Simulation summary

interstitial O in a stack of amorphous SiO2 between Mo(110) electrodes with 1.8 more O per nm², 7.3 Å from the electrode's outer plane at interface 1, in the amorphous SiO2, 8.9×10¹³ per cm²
functional: r2SCAN
remark: one site in one model; includes another atom's leaving its site; only metastable here
length of the shortest bond formed by the O atom, with Si: 1.6 angstrom